Be<sub>15</sub>CrO<sub>16</sub> (space group Cm), (041) facet by r2SCAN meta-GGA => E<sub>surf</sub> 1.27 J/m^2